DFT results

With SevenNet-0 (machine-learned potential), we obtain for Sc2Ga2SiO8 (space group #12) a bulk modulus of 158 GPa.

Calculations on HfWN2 (space group #187) with DFT-PBE yield a bulk modulus of 294 GPa.